First-principles data

Compound; Case; Method; Remark; Result
amorphous gallium-zinc oxide (5:1 Ga:Zn); Ga atom (bonded to 4 O at 1.79 to 1.88 Å), defect-free, quenched sample 3; LAK on r2SCAN geometries; "such values missed their lab check; a learned potential made the glass"; ⁷¹Ga C_Q 14.6 MHz
amorphous indium-gallium oxide (1:2 In:Ga); "Ga atom (bonded to 4 O; 2.86 Å from the defect) at an O vacancy (charge +2; the missing O was bonded to 3 In and 1 Ga; nearest metals Ga at 2.3 Å, In at 2.3 Å, In at 2.4 Å, In at 2.7 Å and Ga at 2.9 Å)"; LAK on r2SCAN geometries; "such values missed their lab check; a learned potential made the glass"; ⁷¹Ga C_Q 21.5 MHz
amorphous 1:4:1 indium-gallium-zinc oxide; "Ga atom (neighbours O at 1.81, 1.84 and 1.91 Å; H at 1.56 Å; nearest metal In at 3.19 Å; 1.56 Å from the defect) at an O vacancy holding two H (charge 0; as two H on metals; the missing O was bonded to 3 Ga; nearest metals Ga at 2.1 Å, Ga at 2.3 Å, Ga at 2.9 Å, Zn at 3.0 Å and Ga at 3.2 Å)"; HSE06 on r2SCAN geometries; "such values missed their lab check; a learned potential made the glass; includes a lasting rearrangement of the glass"; "⁷¹Ga C_Q 23.8 MHz; EFG tensor asymmetry 0.80"
amorphous indium-gallium oxide (1:5 In:Ga); Ga atom (bonded to 4 O at 1.81 to 1.91 Å), defect-free, quenched sample 6; LAK on r2SCAN geometries; "such values missed their lab check; a learned potential made the glass"; ⁷¹Ga C_Q 26.8 MHz